Computed values

Q: What does MACE-MPA-0 (machine-learned potential) give for ordered HfAs<sub>0.5</sub>P<sub>0.5</sub> [R-3m, rhombohedral]?
A: The bulk modulus is 124 GPa.

Task: estimate the DFT-HSE06 result for ZrAuCu [I4mm].
Answer: calculated band gap 0.00 eV

Task: estimate the PET-OMat-S (machine-learned potential) result for a neutral P-site vacancy (V_P) in tetragonal CsZn₄P₂As [P4/mmm, tetragonal] (32-atom supercell, elemental reference states).
Answer: formation energy 1.83 eV

Q: What does PET-OMAD-S (machine-learned potential) give for a neutral W vacancy in ZrNbW4 [F-43m] (24-atom cell, from the pure elements)?
A: The formation energy is 3.43 eV.